compound; space group; case; functional; remark; +1/0 charge-state transition energy at the dislocation core, referenced to the bulk valence band edge [eV]; (+3/+2) transition level above the bulk valence band maximum for the defect in bulk material [eV]; (+2/+1) transition level above the bulk valence band maximum for the defect in bulk material [eV]
silicon carbide; F-43m; B interstitial at the Si-core Lomer dislocation, Burgers vector 1/2⟨110⟩, line along ⟨110⟩, glide plane (001), core structure: 5/7 ring, one defect per 12.3 Å of line; DFT-r2SCAN; "not checked against measurements; the crystal between the cell's cores is strongly sheared"; 1.41; 0.91; 1.19